{"formula": "monoclinic HfO2", "sg": "P21/c", "case": "Nb on Hf's site next to interstitial H, charge -1, spin 1/2, about C1 symmetry, nucleus: O with 3 Hf at 2.08 to 2.22 Å, 1 H at 2.14 Å and 1 Nb at 2.18 Å, 2.18 Å from the atom with the most spin", "xc": "DD-PBE0 on HSE06 geometries", "isotropic part of the ¹⁷O hyperfine tensor [MHz]": 3.71, "anisotropic ¹⁷O hyperfine coupling constant b (A∥ = a + 2b) [MHz]": -3.00, "oxygen-17 quadrupole coupling constant (QCC) [MHz]": -1.42, "spin-up minus spin-down electron count in the atom's Voronoi cell [electrons]": 0.026}